Simulation summary

Crystal	Symmetry	Functional	ΔHf [eV per atom]
Sr₂PdZnSi₆	No. 8	PET-OMat-S (machine-learned potential)	-0.3